Simulation summary

gas-phase reaction [InMe2(OiPr)]2 → 2 InMe2(OiPr) / a collision-limit estimate on ωB97M(2)//PBE0-D3(BJ) (remark: not checked against measurements) / upper bound on log10(k∞/s⁻¹) at 200 °C -2.5 / upper bound on log10(k∞/s⁻¹) at 300 °C 1.6